Computed values

Sc4CuAuZnAl in P3m1, trigonal, superlattice, 3/3 stacking by DFT-HSE06 → density of states within about 0.4 eV of the Fermi level 0.506 states/eV per atom
Sc4Ir2CoNi in R-3m, rhombohedral, superlattice, 1/1 stacking by DFT-PBEsol → density of states within about 0.4 eV of the Fermi level 0.518 states/eV per atom, shear modulus (Hill average) 51.21 GPa, Young's modulus (Hill average) 138.2 GPa, Poisson's ratio (Hill average) 0.349, longitudinal speed of sound in a polycrystal 4.945 km/s, transverse speed of sound in a polycrystal 2.379 km/s
Sc2Ru3Co in R-3m, rhombohedral by DFT-HSE06 (remark: doubtful: the cells may be in different spin or electronic states, so their differences needn't come from the stated change) → density of states within about 0.4 eV of the Fermi level 0.466 states/eV per atom, spin polarisation near the Fermi level -21.16 %, largest spin moment on one atom 1.925 μB
ordered Ta0.5Nb0.5S2 in P-6m2, hexagonal, superlattice, 3/3 stacking by HISS → calculated band gap 0.00 eV
ordered ZnSe0.5S0.5 in P4/nmm, tetragonal, superlattice, 4/4 stacking by DFT (LDA) → density of states within about 0.4 eV of the Fermi level 0.261 states/eV per atom
InBiV2O8 in I-4, tetragonal, superlattice, 1/1 stacking by MS0 → mean electron effective mass 1.39 m_e
ordered Zr0.5Ti0.5Si2 in Amm2, orthorhombic, superlattice, 1/1 stacking by rVV10 → density of states within about 0.4 eV of the Fermi level 0.292 states/eV per atom
MgGeSbAs in I212121, orthorhombic, superlattice, 1/1 stacking by GLLB-SC → hole mass (harmonic mean over directions) 0.174 m_e
CuAl in Pm-3m, cubic by MN15-L → density of states within about 0.4 eV of the Fermi level 0.304 states/eV per atom
BaSrCaSnO in Pmm2, orthorhombic, superlattice, 2/2 stacking by MACE-MPA-0+D3(BJ) (machine-learned potential) → volume 27.2 Å³/atom
Fe3CoPdPt in P2/m, monoclinic, superlattice, 1/1 stacking by PET-OMat-S (machine-learned potential) → volume 13.1 Å³/atom
Sc4Au2TlCd in P4/mmm, tetragonal, superlattice, 2/2 stacking by DFT-HSE06 → formation energy -0.60 eV/atom